DFT results

1. Ba2FeSbS5 (Pnma), (100) surface, ending in S over Sb: r2SCAN+rVV10 vertical relaxation of surface sulfur (negative towards the centre of the slab) -0.24 angstrom